DFT results

Ga$_3$Sb$_2$P(010) slab (Imm2), thickness t = 12.5 Å by DFT (r2SCAN) -> ionization potential 4.73 eV
Sn2Ge4Se3Te3 (Cm), (010) surface, 18.8 Å film by rev-vdW-DF2 -> electron affinity (EA) 4.31 eV
Re$_2$N(10$\bar{1}$0) slab (P6$_3$/mmc), thickness t = 7.4 Å by revPBE -> density of states within about 0.2 eV of the Fermi energy 0.625 states/eV per atom
Ge$_3$SiO$_8$ (P2/m), indium atom occupying a silicon lattice site ($\mathrm{In_{Si}}$), site fraction 1/4 by PET-OMat-S (machine-learned potential) -> energy of substitution 5.01 eV